Calculated properties

At the r2SCAN meta-GGA level, hexagonal NbC [P-6m2] (with the lattice vectors of NbN) shows a resistivity times mean free path, ρλ (in the basal plane) of 6.634 10⁻¹⁶ Ω m² and a resistivity times mean free path, ρλ (along c) of 7.633 10⁻¹⁶ Ω m².

According to PBE+D3, fcc Cu ([111] axis strained uniaxially by +2%) has a resistivity times mean free path, ρλ (in the basal plane) of 6.576 10⁻¹⁶ Ω m², a resistivity times mean free path, ρλ (along c) of 6.636 10⁻¹⁶ Ω m², an energy relative to the unstrained cell of 2.656 meV/atom and a uniaxial stress, positive in tension of 3.939 GPa.

At the r2SCAN meta-GGA level, Hf2CP [R3m] shows a resistivity times mean free path, ρλ (in the basal plane) of 19.84 10⁻¹⁶ Ω m² and a resistivity times mean free path, ρλ (along c) of 13.78 10⁻¹⁶ Ω m².

At the r2SCAN meta-GGA level, tetragonal In [I4/mmm] ((001) biaxial strain, ε_∥ = +1.5%, ε_⊥ = 0) shows a resistivity times mean free path, ρλ (in the basal plane) of 7.025 10⁻¹⁶ Ω m² and a resistivity times mean free path, ρλ (along c) of 7.931 10⁻¹⁶ Ω m².

According to r2SCAN meta-GGA, trigonal AlCu [P3m1] has a resistivity times mean free path, ρλ (in the basal plane) of 10.77 10⁻¹⁶ Ω m² and a resistivity times mean free path, ρλ (along c) of 10.91 10⁻¹⁶ Ω m².

According to r2SCAN meta-GGA, trigonal TiRuCN [P3m1] has a resistivity times mean free path, ρλ (in the basal plane) of 17.13 10⁻¹⁶ Ω m² and a resistivity times mean free path, ρλ (along c) of 74.55 10⁻¹⁶ Ω m².

According to DFT (PBEsol), fcc Ag (-3% biaxial strain parallel to (001)) has a resistivity times mean free path, ρλ (in the basal plane) of 8.319 10⁻¹⁶ Ω m², a resistivity times mean free path, ρλ (along c) of 8.185 10⁻¹⁶ Ω m² and a mean in-plane stress, positive in tension of -3.675 GPa.

According to RPBE, γ-TiAl [P4/mmm] has a resistivity times mean free path, ρλ (in the basal plane) of 8.406 10⁻¹⁶ Ω m² and a resistivity times mean free path, ρλ (along c) of 10.93 10⁻¹⁶ Ω m².

At the DFT (PBEsol) level, tetragonal RuCuAl [I4mm] (with the lattice vectors of NiCuAl) shows a resistivity times mean free path, ρλ (in the basal plane) of 5.961 10⁻¹⁶ Ω m² and a resistivity times mean free path, ρλ (along c) of 11.26 10⁻¹⁶ Ω m².

At the r2SCAN meta-GGA level, Ba [Im-3m] (+1.2% uniaxial strain along [111]) shows a resistivity times mean free path, ρλ (in the basal plane) of 26.80 10⁻¹⁶ Ω m², a resistivity times mean free path, ρλ (along c) of 25.34 10⁻¹⁶ Ω m², an energy relative to the unstrained cell of 0.595 meV/atom and a uniaxial stress, positive in tension of 0.238 GPa.

At the DFT (PBEsol) level, D022 TiAl3 [I4/mmm] shows a resistivity times mean free path, ρλ (in the basal plane) of 14.07 10⁻¹⁶ Ω m² and a resistivity times mean free path, ρλ (along c) of 15.26 10⁻¹⁶ Ω m².

According to r2SCAN meta-GGA, rock salt LaS (+2% biaxial strain parallel to (001)) has a resistivity times mean free path, ρλ (in the basal plane) of 12.11 10⁻¹⁶ Ω m², a resistivity times mean free path, ρλ (along c) of 10.92 10⁻¹⁶ Ω m², an energy relative to the unstrained cell of 13.23 meV/atom and a mean in-plane stress, positive in tension of 3.901 GPa.